r2SCAN gives FeCr3S6 (space group R3) a stabilization energy of the lowest collinear or noncollinear state relative to the ferromagnet of 145 meV per magnetic atom.
r2SCAN+rVV10 gives Rb2CrP2 (space group C2/m) a stabilization energy of the lowest collinear or noncollinear state relative to the ferromagnet of 31 meV per magnetic atom.